DFT results

optB88-vdW//rev-vdW-DF2 run on the reaction SiH2F* → SiH2* + F* on Pt(111) (remark: the same calculation in rev-vdW-DF2 missed its lab check; only an estimate, as no saddle converged; further bonds break past the saddle; the top lies below the separated reactants or products) finished: activation energy from the adsorbed reactant = 0.90 eV
r2SCAN+rVV10 run on OH-terminated monoclinic ZrO2(-111) (4.5 bridging OH nm⁻²), band of the Zr-O stretch of O bonded to Hf and Zr (mixed with the symmetric Hf-O stretch of O bonded to Hf and Zr; the higher in wavenumber of 2 such; one mode per cell) at the reacting site after the step O-H* + O-HfCl3* → (O)2HfCl2* + HCl (earlier: HfCl4 binds at O-H and loses Cl as HCl), 1.3 nm² supercell (remark: not checked against measurements; the product may have lower forms) finished: IR intensity per cell with the field normal to the surface = 170 km/mol